First-principles data

Ir2SnPb (Amm2, orthorhombic)
functional: BEEF-vdW
D(E) averaged from about 0.4 eV below to about 0.4 eV above E_F: 0.515 states/eV per atom
mixing energy relative to IrSn and IrPb in the P63/mmc structure: 6.304 meV per atom

LaRhAl5 (P4/mmm), Ga substituting for Al (3-fold site), 1 in 20
functional: mBEEF
D(E) averaged from about 0.4 eV below to about 0.4 eV above E_F: 0.289 states/eV per atom

ZrSb (Cmcm, orthorhombic), V_Sb (q = 0) (9-fold site), 36-atom supercell
functional: DFT-PBEsol
D(E) averaged from about 0.4 eV below to about 0.4 eV above E_F: 0.677 states/eV per atom

Cd4LaZn (Pmma, orthorhombic)
functional: DFT-PBEsol
D(E) averaged from about 0.4 eV below to about 0.4 eV above E_F: 0.395 states/eV per atom

ordered Zr0.5Ti0.5Fe (P4/mmm, tetragonal)
functional: DFT-r2SCAN
remark: doubtful
D(E) averaged from about 0.4 eV below to about 0.4 eV above E_F: 0.469 states/eV per atom

NbW2S5Te, 2D sheet
functional: r2SCAN+SOC
D(E) averaged from about 0.4 eV below to about 0.4 eV above E_F: 0.347 states/eV per atom

Sc2TiInO (P4/mmm, tetragonal), substitutional vanadium impurity at the Ti site, 1 of 6 replaced
functional: DFT-r2SCAN
D(E) averaged from about 0.4 eV below to about 0.4 eV above E_F: 0.666 states/eV per atom
spin polarization near the Fermi level: 16.82 %
total magnetization of the cell: 11.32 μ_B
maximum spin magnetic moment on a single atom: 2.139 μ_B

AlB2-type YB2 (P6/mmm), O substituting for B, 1 in 16
functional: DFT-r2SCAN
D(E) averaged from about 0.4 eV below to about 0.4 eV above E_F: 0.257 states/eV per atom